Simulation summary

Formula; System; Functional; Remark; O K-edge NEXAFS onset shift referenced to the same atom without the defect [eV]; O K-edge XAS centroid shift vs. the same atom in the defect-free structure [eV]
amorphous phase of In-Ga-Zn-O with 2:3:1 cation stoichiometry; "O atom (neighbours Ga at 1.82 Å (which has 4 O), Ga at 1.86 Å (4 O), Zn at 1.91 Å (3 O); 3.62 Å from the defect) at an O vacancy (charge 0; the missing O was bonded to 2 Ga and 1 Zn; nearest metals Ga at 0.9 Å, Ga at 2.0 Å, Zn at 2.2 Å, Zn at 2.9 Å and Ga at 3.2 Å)"; LAK with a full core hole on r2SCAN geometries; "such values missed their lab check; a learned potential made the glass; includes a lasting rearrangement of the glass"; 0.36; -0.13
a-InGaZnO4 (low density, 4.75 g/cc); "O atom (neighbours Ga at 1.84 Å (which has 4 O), In at 2.09 Å (4 O), In at 2.14 Å (5 O); 2.75 Å from the defect) at an O vacancy (charge +2; the missing O was bonded to 2 In and 1 Ga; nearest metals In at 2.1 Å, In at 2.3 Å, Ga at 2.7 Å, Ga at 3.3 Å and Ga at 3.9 Å)"; LAK with a full core hole on r2SCAN geometries; "such values missed their lab check; a learned potential made the glass"; -0.47; -0.17
amorphous Ga-Zn mixed oxide with a molar Ga-to-Zn ratio of 1:1; "O atom (neighbours Ga at 1.83 Å (which has 4 O), Ga at 1.90 Å (4 O), Zn at 1.98 Å (4 O); 3.75 Å from the defect) at an O vacancy (charge 0; the missing O was bonded to 2 Ga and 2 Zn; nearest metals Ga at 1.2 Å, Ga at 1.6 Å, Zn at 2.4 Å, Zn at 2.4 Å and Zn at 3.4 Å)"; LAK with a full core hole on r2SCAN geometries; "such values missed their lab check; a learned potential made the glass"; -0.29; 0.55
amorphous phase of In-Ga-Zn-O with 2:1:3 cation stoichiometry; "O atom (of a hydroxyl; neighbours Zn at 2.00 Å (which has 4 O), Zn at 2.04 Å (4 O), In at 2.46 Å (6 O); H at 0.995 Å; 1.0 Å from the defect) at interstitial H (charge +1; as a hydroxyl; nearest metals Zn at 2.5 Å, Zn at 2.5 Å, Zn at 2.6 Å, In at 2.7 Å and In at 3.2 Å)"; r2SCAN with a full core hole; "such values missed their lab check; a learned potential made the glass; includes a lasting rearrangement of the glass"; 1.87; 1.17